When substitutional Al on the Ge site (AlGe) in Fe13Ge3 [No. 221] (substitution level 1/6) is calculated with PBEsol+DMFT, the maximum long-time d-shell magnetic moment in the paramagnetic phase is 2.400 Bohr magnetons and the largest instantaneous d-electron local moment is 2.640 Bohr magnetons. When Zr substituting for Ti in TiCo2Ga [Fm-3m] (1 in 8) is calculated with PBEsol+DMFT, the maximum long-time d-shell magnetic moment in the paramagnetic phase is 0.362 Bohr magnetons and the largest instantaneous d-electron local moment is 1.578 Bohr magnetons.